Calculated properties

[PBEsol ΔSCF on r²SCAN+rVV10 geometries] bare (100)-oriented silicon surface with asymmetric dimers in a primitive (2×2) pattern, Si atom (in F3Si; bonded to 3 F, and to Si of the surface) of reacted SiF4 (split into F3Si (on Si) and F (on Si)), coverage 0.85 per nm² (remark: its lab check passed, but had no case like this; other products may be lower): Si 2p3/2 core-level binding energy (CLBE, from the surface's pre-adsorption vacuum level, aligned to one measured peak) = 107.67 eV, Si 2p3/2 binding energy shift relative to the substrate peak = 3.33 eV
[r²SCAN ΔSCF on r²SCAN+rVV10 geometries] pristine β-Si3N4(0001), Si atom (in SiH3; bonded to 3 H, and to N of the surface) of reacted SiH4 (split into SiH3 (on N and Si) and H (on Si)), coverage 0.67 per nm² (remark: its lab check passed, but had no case like this; the surface is metastable, as it has a lower form; other products may be lower): Si 2p3/2 core-level binding energy (CLBE, from the surface's pre-adsorption vacuum level, aligned to one measured peak) = 107.49 eV, Si 2p3/2 binding energy shift relative to the substrate peak = 0.68 eV, Si 2p3/2 BE shift from the substrate line (initial-state part only) = 0.63 eV, Si 2p3/2 core-level shift from the substrate line (final-state part only) = 0.05 eV
[PBEsol ΔSCF on r²SCAN+rVV10 geometries] dimerized (100) surface of Si0.5Ge0.5 with (2×1) periodicity and one chlorine atom adsorbed on each dimer atom (remark: one random arrangement of the alloy): Si 2p3/2 binding energy (interior line, about 6 Å deep, referenced to the vacuum level, calibrated to one measured line) = 105.36 eV
[r²SCAN ΔSCF on r²SCAN+rVV10 geometries] clean NiSi(010) (Pnma setting, b the shortest axis), surface Si atom (bonded to 4 Ni and Si, and to F of the adsorbate; 0.1 Å above the adsorbate-free surface's top heavy atom; one of 2 alike) beside reacted WF6 (split into F5W (on Si) and F (on Si)), coverage 0.89 per nm² (remark: its lab check passed, but had no case like this; the thin slab distorts; the surface is metastable, as it has a lower form; other products may be lower): Si 2p3/2 binding energy (referenced to the Fermi level, calibrated to one measured line) = 100.02 eV, Si 2p3/2 binding energy shift relative to the substrate peak = 0.46 eV, Si 2p3/2 BE shift from the substrate line (initial-state part only) = 0.17 eV, Si 2p3/2 core-level shift from the substrate line (final-state part only) = 0.29 eV